crystal  case  theory  remark  result
gas-phase reaction Ag(hfac)(C2Me2) → Ag(hfac) + butyne  C2Me2: 2-butyne, butyne: 2-butyne, hfac: hexafluoroacetylacetonato  PBE0-D3(BJ)  not checked against measurements  bond dissociation enthalpy at 298 K 118.3 kJ/mol; reaction entropy at 298 K and 1 bar 160 J/(mol K)
the gas-phase reaction TiCl3(NEtMe) → TiCl3 + NEtMe  -  r²SCAN-D4//PBE0-D3(BJ)  not checked against measurements  bond dissociation enthalpy at 298 K 308.8 kJ/mol
gas-phase reaction BBr3(thf) → BBr3 + THF  thf: tetrahydrofuran  ωB97M(2)//PBE0-D3(BJ)  this method missed its lab check  bond dissociation enthalpy at 298 K 85.8 kJ/mol
gas-phase reaction InF3(OH2) → InF3 + H2O  -  CCSD(T)//PBE0-D3(BJ)  -  bond dissociation enthalpy at 298 K 95.0 kJ/mol
gas-phase reaction Ir(Me-amd)(cod) → Ir(Me-amd) + cod  Me-amd: N,N'-dimethylacetamidinato, cod: 1,5-cyclooctadiene  r²SCAN-D4//PBE0-D3(BJ)  not checked against measurements  bond dissociation enthalpy at 298 K 492.6 kJ/mol
the gas-phase reaction Y(hfac)3 → Y(hfac)2 + hfac  hfac: hexafluoroacetylacetonato  PBE0-D3(BJ)  not checked against measurements  bond dissociation enthalpy at 298 K 458.5 kJ/mol; reaction entropy at 298 K and 1 bar 213 J/(mol K)
gas-phase reaction RhCl(cod) → Rh(cod) + Cl  cod: 1,5-cyclooctadiene  ωB97M-V//PBE0-D3(BJ)  not checked against measurements  bond dissociation enthalpy at 298 K 395.7 kJ/mol; Gibbs energy of reaction at 298 K and 1 bar 356 kJ/mol; Gibbs energy of reaction at 500 K and 1 bar 327 kJ/mol; Gibbs energy of reaction at 700 K and 1 bar 298 kJ/mol
the gas-phase reaction GeCl2(OH)2 → GeCl(OH)2 + Cl  -  ωB97M-V//PBE0-D3(BJ)  -  bond dissociation enthalpy at 298 K 386.3 kJ/mol; Gibbs energy of reaction at 298 K and 1 bar 346 kJ/mol; Gibbs energy of reaction at 500 K and 1 bar 318 kJ/mol; Gibbs energy of reaction at 700 K and 1 bar 290 kJ/mol
gas-phase reaction Sc(iPr)Cl2 → ScCl2 + iPr  -  ωB97M-V//PBE0-D3(BJ)  not checked against measurements  bond dissociation enthalpy at 298 K 254.7 kJ/mol; Gibbs energy of reaction at 298 K and 1 bar 204 kJ/mol; Gibbs energy of reaction at 500 K and 1 bar 168 kJ/mol; Gibbs energy of reaction at 700 K and 1 bar 132 kJ/mol
gas-phase reaction As(NiPr2)3 → As(NiPr2)2 + NiPr2  -  r²SCAN-D4//PBE0-D3(BJ)  not checked against measurements  bond dissociation enthalpy at 298 K 166.6 kJ/mol
gas-phase reaction Ba(OEt)2 → Ba(OEt) + OEt  -  ωB97M(2)//PBE0-D3(BJ)  not checked against measurements  bond dissociation enthalpy at 298 K 378.5 kJ/mol
gas-phase reaction IrCp(C2H4)2 → IrCp(C2H4) + C2H4  -  r²SCAN-D4//PBE0-D3(BJ)  not checked against measurements  bond dissociation enthalpy at 298 K 210.0 kJ/mol
gas-phase reaction AlMe2(CF3) → AlMe(CF3) + Me  -  PBE0-D3(BJ)  not checked against measurements  bond dissociation enthalpy at 298 K 336.0 kJ/mol; reaction entropy at 298 K and 1 bar 143 J/(mol K)
gas-phase reaction BH2(NEtMe) → BH2 + NEtMe  -  PBE0-D3(BJ)  not checked against measurements  bond dissociation enthalpy at 298 K 538.0 kJ/mol; reaction entropy at 298 K and 1 bar 177 J/(mol K)
gas-phase reaction ZnCl2(NCMe) → ZnCl2 + MeCN  NCMe: acetonitrile  PBE0-D3(BJ)  not checked against measurements  bond dissociation enthalpy at 298 K 57.6 kJ/mol; reaction entropy at 298 K and 1 bar 91 J/(mol K)
gas-phase reaction Ca(OtBu)2 → Ca(OtBu) + OtBu  -  ωB97M-V//PBE0-D3(BJ)  not checked against measurements  bond dissociation enthalpy at 298 K 410.0 kJ/mol; Gibbs energy of reaction at 298 K and 1 bar 364 kJ/mol; Gibbs energy of reaction at 500 K and 1 bar 330 kJ/mol; Gibbs energy of reaction at 700 K and 1 bar 295 kJ/mol